- niobium nickel silicide (Nb₂Ni₃Si) (R-3m), neutral antisite Ni on the Nb sublattice, 24-atom cell: DFT (r2SCAN) mean outward shift of the defect site's first shell of neighbours -0.039 Å, largest shift of a host atom 0.133 Å
- Cs2KRhCl6 (Fm-3m), neutral Cs-on-K antisite, 40-atom cell: DFT (r2SCAN) mean outward shift of the defect site's first shell of neighbours 0.050 Å, largest shift of a host atom 0.050 Å
- hafnium platinum sulfide (Hf₂PtS₆) (P-3m1), neutral Pt vacancy, 36-atom cell: r2SCAN+D3(BJ) mean outward shift of the defect site's first shell of neighbours -0.145 Å, largest shift of a host atom 0.872 Å
- intermetallic MnAu₅In (P4/mmm), neutral In vacancy, 28-atom cell: DFT (r2SCAN) mean outward shift of the defect site's first shell of neighbours -0.041 Å, largest shift of a host atom 0.041 Å